Simulation summary

Q: What does r2SCAN meta-GGA give for Y5ScZn6 (Cmmm)?
A: The volume is 21.9 Å³/atom.